DFT results

* monoclinic Li5 O5 Ta1 (C2/m), nitrogen substitutional on oxygen: r²SCAN, against HSE06's band edges donor transition level below the conduction band minimum 3.81 eV, acceptor ionization energy 1.83 eV, depth of the defect's deepest level from the nearer band edge 1.83 eV, defect-related photoluminescence (PL) peak energy 2.18 eV, classical carrier capture barrier ΔE$_b$ 0.87 eV